Simulation summary

Calculations on (Si_WV_Se) pair in suspended monolayer 2H-WSe2 with r²SCAN+rVV10 (remark: a lower bound, as the guest's own compounds aren't counted; not checked against measurements) yield a formation energy when neutral (W-rich, with Si from diamond-structure Si) of 4.12 eV and a formation energy when neutral (Se-rich, with Si from diamond-structure Si) of 3.31 eV. With rev-vdW-DF2, we obtain for silicon atom replacing selenium in a free-standing 1T-ZrSe2 monolayer (remark: depends on the cell's size; a carrier spreads over the cell; a lower bound, as the guest's own compounds aren't counted; not checked against measurements) a formation energy when neutral (Zr-rich, with Si from diamond-structure Si) of 1.61 eV and a formation energy when neutral (Se-rich, with Si from diamond-structure Si) of 3.56 eV. With hybrid DFT (HSE06), we obtain for OH on Se's site in free-standing monolayer SnSe (puckered) (remark: not checked against measurements) a formation energy when neutral (from O2 gas, H2 gas and solid Se) of -0.55 eV. Calculations on the Te_S substitution with a neighbouring V_S on the far side of free-standing 1L 2H-WS2 with hybrid DFT (HSE06) (remark: not checked against measurements) yield a formation energy when neutral (from solid Te and α-S) of 4.45 eV. Calculations on isolated Al adatom on an unsupported GaTe monolayer with hybrid DFT (HSE06) (remark: the same atoms are lower as another defect; not checked against measurements) yield a formation energy when neutral (from fcc Al) of 2.54 eV. With rev-vdW-DF2, we obtain for an adatom of Mn on free-standing monolayer 2H-MoS2 (remark: its spin or shape changed in this method; not checked against measurements) a formation energy when neutral (from α-Mn) of 3.02 eV. Calculations on Mn_Mo + H adatom pair in a suspended 2H-MoSe2 monolayer with hybrid DFT (HSE06) (remark: the same atoms are lower as another defect; a hybrid suits the metal reservoir poorly; not checked against measurements) yield a formation energy when neutral (from α-Mn, H2 gas and bcc Mo) of 2.56 eV. With rev-vdW-DF2, we obtain for Sb adatom on a freestanding 1T-phase ZrS2 monolayer (remark: not checked against measurements) a formation energy when neutral (from solid Sb) of 1.79 eV.